Relaxed structures from a DFT study of Mn on Ge's site at the 90° Shockley partial in Ge (Fd-3m)

They can include metastable forms and reference structures, such as a clean host or a free molecule. Learned potentials proposed many of the starting structures, and made any amorphous part.

The defect in the dipole's cell (Ge575Mn, charge -2, net moment 5 μB), relaxed in r2SCAN:
576
Lattice="19.6782 -19.7375 0.0104 21.9969 19.7375 -0.0297 0 0 16.0607" pbc="T T T"
Ge 20.496 -16.856 0.015
Ge 22.778 -16.016 0.013
Ge 15.713 -13.592 0.012
Ge 22.691 -13.557 0.01
Ge 18.033 -12.75 0.015
Ge 24.971 -12.687 0.007
Ge 11.004 -10.306 0.017
Ge 18.014 -10.28 0.011
Ge 24.952 -10.243 0.004
Ge 20.338 -9.454 0.009
Ge 20.379 -6.99 0.009
Ge 27.286 -6.975 -0.004
Ge 15.73 -6.162 0.003
Ge 22.706 -6.16 0.005
Ge 29.594 -6.164 0.018
Ge 8.612 -6.142 0.007
Ge 36.341 -3.831 -0.004
Ge 15.837 -3.691 0.003
Ge 22.824 -3.698 0.004
Ge 29.665 -3.712 0.027
Ge 3.826 -2.873 0.017
Ge 18.211 -2.881 0.003
Ge 25.16 -2.867 -0.007
Ge 18.531 -0.429 0.007
Ge 1.125 0.415 0.031
Ge 35.469 2.768 -0.016
Ge 7.669 2.92 -0.007
Ge 21.155 2.868 -0.002
Ge 14.356 3.018 0.013
Ge 30.587 3.629 0.03
Ge 23.5 3.701 -0.001
Ge 37.779 3.674 -0.01
Ge 16.659 3.762 0
Ge 30.626 6.113 0.032
Ge 16.72 6.198 0.003
Ge 23.609 6.163 -0.004
Ge 32.983 6.925 -0.007
Ge 19.027 7 -0.004
Ge 25.949 6.978 0
Ge 19.048 9.447 -0.001
Ge 25.981 9.448 -0.005
Ge 12.157 9.461 -0.016
Ge 14.457 10.258 0.019
Ge 21.35 10.28 -0.009
Ge 28.312 10.27 0.008
Ge 21.315 12.736 -0.011
Ge 28.287 12.746 -0.009
Ge 16.73 13.482 -0.009
Ge 23.619 13.566 -0.014
Ge 23.522 16.026 -0.016
Ge 18.899 16.832 -0.015
Ge 3.491 -0.411 0.079
Ge 7.948 0.453 0.068
Ge 14.432 12.69 0.05
Ge 31.96 -2.875 0.154
Ge 13.925 0.639 0.271
Ge 32.596 -0.523 0.775
Ge 11.604 0.649 1.301
Ge 34.852 -0.655 1.803
Ge 11.039 3.001 1.838
Ge 12.197 -6.084 1.944
Ge 12.236 -3.579 1.87
Ge 24.356 0.408 1.936
Ge 8.714 7.073 1.935
Ge 17.025 -16.864 2.015
Ge 19.322 -16.021 2.021
Ge 19.224 -13.562 2.018
Ge 26.122 -13.522 1.999
Ge 14.492 -12.807 2.02
Ge 21.528 -12.733 2.015
Ge 14.497 -10.308 2.011
Ge 21.501 -10.275 2.013
Ge 28.378 -10.242 1.981
Ge 16.835 -9.469 2.021
Ge 30.692 -9.486 2.001
Ge 9.835 -9.438 2.025
Ge 23.805 -9.437 2.013
Ge 30.692 -7.066 2.007
Ge 16.876 -6.987 2.022
Ge 23.84 -6.985 2.012
Ge 9.844 -6.928 2.01
Ge 19.223 -6.171 2.018
Ge 26.15 -6.161 2.004
Ge 5.032 -3.682 2.03
Ge 19.336 -3.704 2.02
Ge 26.253 -3.708 2.005
Ge 35.243 -3.048 2.026
Ge 21.687 -2.875 2.008
Ge 28.566 -2.902 2.037
Ge 7.354 -2.824 2.041
Ge 14.68 -2.817 1.989
Ge 21.981 -0.42 1.988
Ge 28.839 -0.441 1.967
Ge 17.496 0.422 2.036
Ge 39.356 0.41 1.98
Ge 4.26 2.889 2.013
Ge 17.72 2.878 2.011
Ge 24.653 2.863 1.997
Ge 34.147 3.503 1.996
Ge 20.041 3.701 2.008
Ge 27.04 3.651 1.996
Ge 6.505 3.772 1.979
Ge 13.269 3.897 1.995
Ge 34.149 6.032 1.993
Ge 27.122 6.133 2
Ge 20.147 6.158 2.003
Ge 13.296 6.303 2.008
Ge 29.477 6.946 2.048
Ge 15.606 7.033 2.011
Ge 22.465 6.994 2.002
Ge 29.498 9.443 2.019
Ge 15.61 9.46 2.021
Ge 22.499 9.456 2.001
Ge 17.907 10.267 2.009
Ge 24.819 10.284 2
Ge 17.872 12.706 2.011
Ge 24.795 12.751 1.997
Ge 20.153 13.553 1.999
Ge 27.114 13.587 1.999
Ge 20.054 16.004 1.992
Ge 22.33 16.848 1.991
Ge 22.009 19.309 1.998
Ge 32.977 -6.265 2.096
Ge 32.96 -3.838 2.146
Ge 15.182 -0.387 2.08
Ge 4.668 0.439 2.085
Ge 31.679 2.758 2.099
Ge 7.082 -0.352 2.193
Ge 31.128 0.339 2.477
Ge 11.747 -0.358 3.605
Ge 11.132 -2.765 3.908
Ge 35.809 0.349 3.863
Ge 27.677 0.382 3.94
Ge 9.884 3.857 3.859
Ge 9.87 6.281 3.919
Ge 20.502 -16.851 4.029
Ge 22.782 -16.01 4.03
Ge 15.721 -13.589 4.022
Ge 22.685 -13.559 4.024
Ge 18.04 -12.754 4.025
Ge 24.973 -12.725 4.017
Ge 11.004 -10.308 4.027
Ge 18.019 -10.286 4.023
Ge 24.939 -10.281 4.016
Ge 20.341 -9.461 4.021
Ge 27.232 -9.46 3.998
Ge 13.332 -9.434 4.011
Ge 20.379 -6.999 4.02
Ge 27.24 -7.032 4.01
Ge 13.352 -6.928 3.985
Ge 29.55 -6.297 4.012
Ge 22.699 -6.165 4.018
Ge 8.681 -6.055 4.029
Ge 15.714 -6.133 4.027
Ge 29.58 -3.89 4.026
Ge 15.793 -3.651 4.033
Ge 22.811 -3.707 4.013
Ge 8.672 -3.533 4.019
Ge 3.798 -2.88 4.027
Ge 18.189 -2.866 4.03
Ge 25.133 -2.881 4.008
Ge 3.471 -0.417 4.032
Ge 25.362 -0.423 3.987
Ge 38.203 -0.441 3.954
Ge 1.142 0.425 4.01
Ge 20.877 0.412 4.03
Ge 28.163 2.817 4.035
Ge 35.481 2.817 3.978
Ge 14.294 2.908 3.977
Ge 21.163 2.867 4.012
Ge 7.618 3.018 4.013
Ge 16.606 3.709 4.014
Ge 23.507 3.699 4.003
Ge 37.801 3.679 3.991
Ge 16.699 6.161 4.015
Ge 23.617 6.166 4.004
Ge 32.993 6.919 4.011
Ge 19.01 6.976 4.01
Ge 25.959 6.986 4.001
Ge 12.158 7.074 4.013
Ge 19.04 9.425 4.01
Ge 12.153 9.493 4.019
Ge 25.998 9.465 4.002
Ge 14.467 10.245 4.037
Ge 21.34 10.269 4.009
Ge 28.333 10.31 4.015
Ge 21.308 12.727 4.005
Ge 28.334 12.802 4.003
Ge 16.728 13.505 4.03
Ge 23.608 13.557 4.002
Ge 23.504 16.015 3.997
Ge 18.908 16.842 4.003
Ge 36.349 -3.795 4.053
Ge 18.506 -0.413 4.083
Ge 14.04 0.446 4.06
Ge 30.604 3.584 4.142
Ge 30.635 6.088 4.08
Ge 14.451 12.667 4.068
Ge 31.809 -2.99 4.178
Ge 8.05 0.63 4.297
Ge 31.222 -0.648 4.763
Ge 10.361 0.641 5.336
Ge 28.907 -0.639 5.773
Ge 10.92 2.983 5.866
Ge 17.01 -16.867 6.037
Ge 19.313 -16.03 6.039
Ge 19.217 -13.57 6.038
Ge 26.118 -13.508 6.039
Ge 14.547 -12.748 6.032
Ge 21.522 -12.743 6.035
Ge 14.524 -10.269 6.017
Ge 21.49 -10.286 6.033
Ge 28.384 -10.255 6
Ge 16.857 -9.45 6.029
Ge 23.793 -9.457 6.024
Ge 30.684 -9.458 6.036
Ge 9.836 -9.445 6.037
Ge 16.891 -6.98 6.024
Ge 23.818 -7.009 6.027
Ge 30.682 -7.037 6.044
Ge 9.844 -6.938 6.031
Ge 19.233 -6.169 6.027
Ge 26.123 -6.203 6.019
Ge 12.193 -6.092 6.01
Ge 26.186 -3.767 6.023
Ge 5.014 -3.7 6.024
Ge 19.348 -3.707 6.025
Ge 12.223 -3.589 5.981
Ge 28.487 -3.02 6.009
Ge 21.695 -2.875 6.024
Ge 35.178 -2.931 6.028
Ge 7.318 -2.82 6.015
Ge 34.911 -0.459 5.963
Ge 21.986 -0.423 6.031
Ge 24.316 0.425 6.011
Ge 39.364 0.408 5.957
Ge 4.263 2.901 6.028
Ge 17.703 2.87 6.026
Ge 24.632 2.878 6.019
Ge 13.231 3.743 5.995
Ge 20.034 3.69 6.017
Ge 27.002 3.691 6.016
Ge 34.312 3.658 6.028
Ge 6.513 3.794 6.041
Ge 34.224 6.136 6.016
Ge 13.265 6.188 6.004
Ge 20.142 6.151 6.016
Ge 27.106 6.161 6.017
Ge 8.728 7.05 5.955
Ge 15.574 6.985 6.024
Ge 22.463 6.983 6.013
Ge 29.458 6.976 6.048
Ge 15.596 9.423 6.038
Ge 22.497 9.446 6.013
Ge 29.492 9.462 6.026
Ge 17.9 10.236 6.019
Ge 24.817 10.272 6.01
Ge 17.877 12.675 6.019
Ge 24.789 12.738 6.006
Ge 20.152 13.552 6.013
Ge 27.104 13.575 6.006
Ge 20.065 16.01 6.011
Ge 22.343 16.852 6.009
Ge 22.046 19.32 5.99
Ge 32.983 -6.269 6.083
Ge 32.958 -3.848 6.133
Ge 14.636 -2.818 6.067
Ge 6.802 -0.382 6.125
Ge 4.497 0.434 6.066
Ge 17.328 0.425 6.096
Ge 31.986 2.802 6.133
Ge 14.9 -0.349 6.199
Ge 32.635 0.389 6.431
Ge 10.226 -0.388 7.614
Ge 10.852 -2.8 7.913
Ge 27.917 0.355 7.853
Ge 36.035 0.37 7.948
Ge 9.886 3.843 7.909
Ge 22.778 -16.017 8.046
Ge 15.726 -13.573 8.048
Ge 22.689 -13.559 8.043
Ge 18.044 -12.742 8.048
Ge 24.969 -12.691 8.039
Ge 11.006 -10.301 8.048
Ge 18.017 -10.274 8.043
Ge 24.946 -10.248 8.035
Ge 13.342 -9.458 8.028
Ge 20.34 -9.452 8.041
Ge 27.248 -9.429 8.009
Ge 13.377 -6.968 8.002
Ge 20.376 -6.989 8.041
Ge 27.273 -6.989 8.026
Ge 15.732 -6.16 8.035
Ge 22.701 -6.163 8.037
Ge 29.581 -6.187 8.048
Ge 8.613 -6.141 8.037
Ge 36.332 -3.805 8.009
Ge 8.528 -3.664 8.024
Ge 15.838 -3.69 8.035
Ge 22.811 -3.701 8.038
Ge 3.828 -2.872 8.049
Ge 18.213 -2.88 8.036
Ge 25.141 -2.874 8.028
Ge 18.532 -0.428 8.042
Ge 25.508 -0.427 7.958
Ge 38.341 -0.439 7.993
Ge 20.869 0.414 8.025
Ge 28.199 2.822 7.983
Ge 35.513 2.81 8.043
Ge 7.668 2.92 8.024
Ge 21.152 2.867 8.028
Ge 14.355 3.017 8.044
Ge 23.494 3.702 8.027
Ge 37.816 3.697 8.033
Ge 16.658 3.761 8.031
Ge 30.639 6.1 8.036
Ge 16.719 6.198 8.034
Ge 23.606 6.164 8.025
Ge 9.862 6.265 7.964
Ge 32.994 6.929 8.024
Ge 12.161 7.038 8.007
Ge 19.027 6.996 8.026
Ge 25.945 6.982 8.025
Ge 19.051 9.441 8.028
Ge 12.158 9.46 8.015
Ge 25.979 9.451 8.022
Ge 14.462 10.246 8.046
Ge 21.35 10.279 8.021
Ge 28.308 10.279 8.031
Ge 21.317 12.736 8.02
Ge 28.286 12.753 8.018
Ge 16.727 13.498 8.012
Ge 23.62 13.566 8.017
Ge 23.525 16.027 8.017
Ge 18.9 16.831 8.014
Ge 20.495 -16.855 8.051
Ge 29.619 -3.741 8.054
Ge 3.494 -0.409 8.115
Ge 1.129 0.416 8.07
Ge 7.948 0.453 8.099
Ge 30.612 3.599 8.059
Ge 14.44 12.675 8.077
Ge 31.934 -2.991 8.176
Ge 13.926 0.638 8.302
Ge 32.508 -0.647 8.684
Ge 11.604 0.648 9.331
Ge 34.795 -0.641 9.784
Ge 12.237 -3.578 9.902
Ge 11.039 3 9.868
Ge 26.121 -13.523 10.031
Ge 21.528 -12.734 10.049
Ge 14.497 -10.307 10.044
Ge 21.5 -10.276 10.045
Ge 28.377 -10.244 10.013
Ge 30.689 -9.489 10.032
Ge 23.804 -9.437 10.045
Ge 30.687 -7.07 10.041
Ge 23.838 -6.985 10.044
Ge 9.844 -6.928 10.04
Ge 26.148 -6.163 10.035
Ge 12.197 -6.083 9.976
Ge 26.249 -3.71 10.036
Ge 35.23 -3.035 10.035
Ge 21.687 -2.875 10.046
Ge 14.68 -2.817 10.021
Ge 21.986 -0.42 10.029
Ge 28.793 -0.441 9.975
Ge 24.362 0.408 9.986
Ge 39.355 0.41 10.031
Ge 4.26 2.889 10.046
Ge 17.72 2.879 10.043
Ge 24.652 2.864 10.02
Ge 34.157 3.509 10.044
Ge 20.041 3.7 10.04
Ge 27.036 3.656 10.012
Ge 6.505 3.772 10.011
Ge 13.269 3.897 10.025
Ge 34.15 6.037 10.03
Ge 27.12 6.138 10.019
Ge 20.147 6.156 10.035
Ge 13.296 6.302 10.039
Ge 15.607 7.032 10.043
Ge 22.465 6.993 10.033
Ge 29.474 6.953 10.05
Ge 8.713 7.071 9.967
Ge 29.497 9.447 10.031
Ge 22.499 9.455 10.031
Ge 17.908 10.266 10.032
Ge 24.819 10.283 10.03
Ge 17.872 12.704 10.029
Ge 24.795 12.75 10.028
Ge 20.154 13.552 10.028
Ge 27.114 13.587 10.03
Ge 20.055 16.003 10.022
Ge 22.331 16.847 10.021
Ge 22.009 19.308 10.037
Ge 17.028 -16.865 10.064
Ge 19.324 -16.021 10.06
Ge 19.223 -13.563 10.054
Ge 14.493 -12.805 10.056
Ge 16.836 -9.468 10.054
Ge 9.836 -9.437 10.056
Ge 16.877 -6.987 10.054
Ge 32.981 -6.298 10.12
Ge 19.223 -6.171 10.052
Ge 5.032 -3.683 10.062
Ge 19.336 -3.703 10.055
Ge 28.561 -2.903 10.072
Ge 7.355 -2.825 10.072
Ge 15.183 -0.387 10.113
Ge 4.671 0.439 10.119
Ge 17.497 0.422 10.07
Ge 31.682 2.779 10.134
Ge 15.61 9.459 10.055
Ge 32.971 -3.883 10.175
Ge 7.085 -0.353 10.225
Ge 31.083 0.365 10.347
Ge 11.746 -0.359 11.635
Ge 11.131 -2.765 11.939
Ge 35.713 0.293 11.935
Ge 9.884 3.857 11.89
Ge 24.975 -12.722 12.049
Ge 24.943 -10.276 12.047
Ge 27.236 -9.452 12.029
Ge 13.33 -9.436 12.043
Ge 27.25 -7.021 12.04
Ge 13.351 -6.929 12.016
Ge 29.559 -6.276 12.045
Ge 22.82 -3.705 12.048
Ge 8.671 -3.535 12.05
Ge 25.147 -2.876 12.045
Ge 25.406 -0.421 12.028
Ge 38.15 -0.448 11.979
Ge 1.144 0.424 12.044
Ge 27.737 0.39 12.004
Ge 35.441 2.775 12.043
Ge 14.294 2.908 12.009
Ge 21.167 2.867 12.043
Ge 7.619 3.018 12.044
Ge 16.606 3.71 12.046
Ge 23.513 3.698 12.033
Ge 37.768 3.656 12.03
Ge 16.699 6.163 12.048
Ge 23.62 6.165 12.034
Ge 9.87 6.28 11.95
Ge 32.985 6.916 12.046
Ge 19.01 6.978 12.04
Ge 25.963 6.984 12.03
Ge 12.157 7.073 12.043
Ge 19.039 9.428 12.038
Ge 25.999 9.463 12.031
Ge 21.34 10.269 12.039
Ge 28.336 10.302 12.04
Ge 21.307 12.725 12.036
Ge 28.335 12.796 12.031
Ge 16.728 13.494 12.044
Ge 23.608 13.555 12.033
Ge 23.502 16.012 12.029
Ge 18.904 16.841 12.028
Ge 20.505 -16.852 12.065
Ge 22.784 -16.008 12.063
Ge 15.705 -13.608 12.059
Ge 22.687 -13.557 12.056
Ge 18.028 -12.763 12.059
Ge 11.003 -10.311 12.058
Ge 18.014 -10.293 12.056
Ge 20.338 -9.464 12.054
Ge 20.381 -7 12.053
Ge 22.703 -6.163 12.051
Ge 8.681 -6.057 12.059
Ge 15.713 -6.134 12.06
Ge 29.608 -3.863 12.06
Ge 36.352 -3.812 12.056
Ge 15.793 -3.651 12.066
Ge 3.797 -2.882 12.059
Ge 18.189 -2.866 12.063
Ge 3.472 -0.419 12.065
Ge 18.508 -0.413 12.117
Ge 14.038 0.447 12.09
Ge 20.882 0.412 12.068
Ge 28.153 2.839 12.052
Ge 30.56 3.642 12.149
Ge 30.618 6.121 12.081
Ge 12.151 9.492 12.051
Ge 14.464 10.246 12.071
Ge 14.447 12.668 12.109
Ge 31.849 -2.975 12.174
Ge 8.052 0.629 12.328
Ge 31.479 -0.56 12.594
Ge 10.362 0.641 13.368
Ge 29.096 -0.584 13.795
Ge 10.921 2.983 13.897
Ge 14.511 -10.29 14.047
Ge 28.384 -10.254 14.031
Ge 26.144 -6.178 14.05
Ge 12.192 -6.093 14.04
Ge 12.222 -3.59 14.012
Ge 28.546 -2.958 14.044
Ge 7.317 -2.821 14.046
Ge 34.759 -0.606 14.007
Ge 24.343 0.421 14.047
Ge 39.34 0.396 13.977
Ge 13.231 3.743 14.025
Ge 20.037 3.693 14.047
Ge 13.265 6.188 14.034
Ge 20.144 6.154 14.047
Ge 27.106 6.161 14.05
Ge 22.467 6.983 14.044
Ge 8.728 7.05 13.986
Ge 22.499 9.445 14.043
Ge 17.898 10.238 14.048
Ge 24.82 10.268 14.041
Ge 17.873 12.677 14.045
Ge 24.789 12.735 14.037
Ge 20.149 13.551 14.042
Ge 27.106 13.567 14.037
Ge 20.057 16.008 14.04
Ge 22.336 16.851 14.037
Ge 22.031 19.317 14.014
Ge 17 -16.878 14.066
Ge 19.304 -16.035 14.069
Ge 19.214 -13.573 14.068
Ge 26.119 -13.508 14.07
Ge 14.512 -12.779 14.064
Ge 21.521 -12.742 14.065
Ge 21.494 -10.283 14.063
Ge 16.845 -9.462 14.06
Ge 30.682 -9.457 14.066
Ge 9.834 -9.447 14.068
Ge 23.8 -9.448 14.055
Ge 16.887 -6.988 14.055
Ge 23.835 -6.996 14.057
Ge 30.681 -7.036 14.076
Ge 9.843 -6.94 14.062
Ge 19.231 -6.172 14.058
Ge 32.971 -6.248 14.119
Ge 5.014 -3.705 14.054
Ge 19.35 -3.709 14.056
Ge 26.236 -3.735 14.052
Ge 35.218 -3 14.055
Ge 21.7 -2.875 14.056
Ge 14.634 -2.818 14.098
Ge 22.005 -0.423 14.064
Ge 4.499 0.434 14.097
Ge 17.325 0.426 14.125
Ge 31.769 2.725 14.115
Ge 4.266 2.901 14.058
Ge 17.705 2.871 14.056
Ge 24.637 2.876 14.05
Ge 34.176 3.572 14.058
Ge 27.004 3.691 14.052
Ge 6.515 3.795 14.072
Ge 34.186 6.077 14.05
Ge 15.573 6.988 14.056
Ge 29.458 6.974 14.083
Ge 15.593 9.428 14.073
Ge 29.491 9.458 14.057
Ge 32.958 -3.823 14.172
Ge 6.803 -0.383 14.155
Ge 14.898 -0.349 14.23
Mn 32.553 0.416 14.54
Ge 10.226 -0.389 15.645
Ge 10.851 -2.801 15.944
Ge 35.979 0.319 15.934
Ge 27.995 0.358 15.879
Ge 9.886 3.843 15.939
Ge 27.254 -9.419 16.039
Ge 13.376 -6.971 16.032
Ge 25.558 -0.423 15.991
Ge 38.312 -0.441 16.011
Ge 20.867 0.415 16.048
Ge 28.198 2.832 16.028
Ge 9.862 6.265 15.994
Ge 12.161 7.039 16.036
Ge 13.339 -9.461 16.057
Ge 8.528 -3.665 16.055
